θ-Al2O3 (space group C2/m, monoclinic), F-H pair (F_O–H_i), charge -1, spin 1/2, on the O site with 3 Al at a mean 1.83 Å, about C1 symmetry, nucleus: O with 3 Al at 1.78 to 1.85 Å, 3.37 Å from the atom with the most spin by r²SCAN on HSE06 geometries (remark: this charge is never the stable one; in a test radical the isotropic part was over 25% off the all-electron value) => isotropic ¹⁷O HFCC -81.3 MHz, ¹⁷O dipolar hyperfine coupling T (A∥ = a_iso + 2T) -5.25 MHz